DFT results

## In2PAs in Cm, (0 1 0) surface, 4.2 Å thick layer
r2SCAN results
conduction band minimum below the vacuum level: 3.49 eV

## PdP2S6 in C2, isolated sheet, 2 monolayers
HSE06+D3 results
conduction band minimum below the vacuum level: 5.28 eV

## Cu2CdSiS2Se2 in Fmm2, (110) surface, 11.1 Å film
PBEsol results
conduction band minimum below the vacuum level: 4.96 eV

## CuAsO4 in I41md, (110) surface, 9.0 Å film
optB88-vdW results
conduction band minimum below the vacuum level: 7.69 eV

## Sc2YN3 in Cmcm, (1 0 0) surface, 11.4 Å thick layer
r2SCAN+D3(BJ) results
conduction band minimum below the vacuum level: 2.28 eV

## K2PdS2 in Cmc21, (010) surface, 11.5 Å film
HSE06 results
conduction band minimum below the vacuum level: 2.40 eV

## CrPO5 in P4/n, isolated sheet, 1-layer-thick film
LDA results
conduction band minimum below the vacuum level: 5.93 eV

## MoWS3Se in Pmc21, isolated sheet, 1-layer-thick film
HSE06+D3 results
remark: doubtful
conduction band minimum below the vacuum level: 3.96 eV